Tl displaced from its lattice site in GaSb at −1.2% strain | GGA-PBEsol | Frenkel pair formation energy: 2.84 eV
La2Br3Cl3 [P-6] | r2SCAN+D3 | mass density: 4.54 g/cm3 | formation energy ΔEcp relative to the most competing phases: -2 meV atom⁻¹
NaGaBr4 [P212121] | r2SCAN+rVV10 | mass density: 3.82 g/cm3 | atomization energy per atom: 2.93 eV per atom
Rh3Pt/Ru(0001) surface at 1000 Pa and 250 °C | VASP (RPBE) (remark: counted from water less hydrogen) | ΔE_O: 0.82 eV
Mg2Ca3Sb2Te2 [C2/c, No. 15] | r2SCAN meta-GGA | net spin moment: 0.00 Bohr magnetons per atom
Zn ZIF with Br at position 2 and H at 4 and 5 | Our DFT code (PBE-D3) | bulk modulus under hydrostatic strain: 9.06 GPa | static permittivity: 2.17 | maximum cavity diameter: 10.5 Å
AlN: AlN with 1 C and 2 O added, and 2 N removed, in charge state −2, structure aa39c0 | Our DFT code (PBEsol) | E − E_start: -0.35 eV
thallium indium chloride (TlInCl6) [C2, No. 5] | r2SCAN+rVV10 | net spin moment: 0.00 Bohr magnetons per atom
radium copper phosphide (RaCuP) [P63/mmc, No. 194], (10-11)-oriented surface | r2SCAN+rVV10 | surface energy: 0.89 J/m^2
dysprosium nickel silicide (Dy2NiSi2) [Immm, No. 71], (001)-oriented surface | r2SCAN meta-GGA | workfunction: 3.08 eV
Re-Mn-Ir compound ReMnIr2 [Pmm2, No. 25] | r2SCAN meta-GGA | max. atomic moment: 3.26 Bohr magnetons | magnetisation μ0M: 0.00 T | Fermi-level spin polarization magnitude: 0.0 % | energy by which FM order is favored over the best competing order: -270 meV per magnetic atom
maricite-type VMgAgO4, Li_Mg center | r2SCAN, against HSE06's band edges | acceptor energy level EA measured from the top of the valence band: 0.77 eV | depth ΔE of the deepest defect level from the closer of Ec and Ev: 0.77 eV
AcS [P-6m2], (11-20) surface | r2SCAN+rVV10 | surface energy: 0.99 J/m^2
La-Sc-Au compound LaScAu [Pnma, No. 62], (010)-oriented surface | r2SCAN meta-GGA | surface energy: 1.13 J/m^2
rutile iron dioxide | r2SCAN+U | max. atomic moment: 3.28 Bohr magnetons | magnetisation μ0M: 0.00 T | energy by which FM order is favored over the best competing order: -101 meV per magnetic atom
Pb3S2F2 [R-3m, No. 166] | r2SCAN+rVV10 | E_f: -1.46 eV per atom
Pa3Si [Pm-3m] | GGA-PBE | net spin moment: 0.00 Bohr magnetons per atom
Ba-Ca-Au compound BaCa3Au4 [P4/mmm, No. 123], (110)-oriented surface | GGA-PBE | workfunction: 2.70 eV
(001)-oriented Zr3Si4Te2 surface [I4/mmm, No. 139] | r2SCAN meta-GGA | surface energy: 0.07 J/m^2
Al2Ca3Si3O12 garnet | r2SCAN+rVV10 | mass density: 3.63 g/cm3 | formation energy ΔEcp relative to the most competing phases: -43 meV atom⁻¹ | atomization energy per atom: 6.51 eV per atom; vs experiment: density = 3.5 g/cm³ (grossular garnet, specific gravity of mineral)
Y2Pr2O4S3 [Amm2, No. 38] | r2SCAN meta-GGA | mass density: 5.14 g/cm3 | formation energy ΔEcp relative to the most competing phases: 24 meV atom⁻¹
Si2O3Cl2 [C2], (001) surface | HSE06, with the vacuum from r2SCAN+rVV10 | ionization energy (HSE06): 9.17 eV | electron affinity χ calculated with HSE06: 1.83 eV
Cs-La-Bi compound CsLa2Bi [I4/mmm, No. 139], no spin | GGA-PBE | mass density: 5.10 g/cm3 | atomization energy per atom: 3.36 eV per atom | D(EF): 1.40 per eV per atom
Te5O12F6 [P-3, No. 147] | r2SCAN+rVV10 | volume per atom: 12.0 Å³/atom